DFT (PBEsol) gives NdOCl (space group Cmme) (remark: doubtful: the gap is so narrow that the bands may be inverted) a mean electron mass of 5.34 electron masses.